NaCdSbS3 [C2/c], neutral S-site vacancy (V_S) (6-fold site), supercell size: 24 atoms, reference: pure elements by AM05 (remark: doubtful: it includes the strain energy of another functional's geometry) => E_form 2.21 eV
RuIn2 [P4/mmm], neutral interstitial In (In_i), 24-atom cell, In-rich growth conditions by TPSS (remark: doubtful: it includes the strain energy of another functional's geometry) => E_form 1.43 eV
TaMnGa2 [P4/mmm], neutral Ga on the Mn site (Ga_Mn), supercell size: 32 atoms, reference: pure elements by PET-OMat-S (machine-learned potential) => E_form -0.06 eV
Pt5In2 [Cccm], neutral In on the Pt site (In_Pt) (site 1 of 3), 28-atom cell, Pt-rich growth conditions by GGA-PBEsol => E_form 1.27 eV
MgCuO2 [Cmme], neutral O-site vacancy (V_O) (6-fold site), supercell size: 32 atoms, reference: pure elements by SevenNet-l3i5 (machine-learned potential) => E_form 3.54 eV
W3VS5Se3 [P3m1], neutral S-on-Se antisite (site 3 of 3), 36-atom cell, from the pure elements by SevenNet-l3i5 (machine-learned potential) (remark: doubtful: it includes the strain energy of another functional's geometry) => E_form -0.45 eV
La2AgCu4Ge3 [P-4m2], neutral La-site vacancy (V_La), supercell size: 30 atoms, reference: pure elements by r2SCAN+SOC (remark: doubtful: it includes the strain energy of another functional's geometry) => E_form 4.50 eV
Zr5Sn3S [P63/mcm], neutral Sn-site vacancy (V_Sn), supercell size: 36 atoms, reference: pure elements by r²SCAN => E_form 3.79 eV